compound & space group & case & functional & remark & result \\
\hline
HfTi5N6 & P4/mmm & neutral nitrogen vacancy (VN) (site 3 of 4), 48 atoms per supercell & r²SCAN & - & density of electronic states g(E) within roughly 0.4 eV on either side of the Fermi level 0.420 states/eV per atom \\
VMn2Se3 & Pm & neutral selenium vacancy (Vac_Se) (next to 2 Mn and 2 V), 24-atom cell, chemical potentials of the pure elements & r²SCAN+rVV10 & doubtful: it includes the strain energy of another functional's geometry & defect formation energy 3.3 eV \\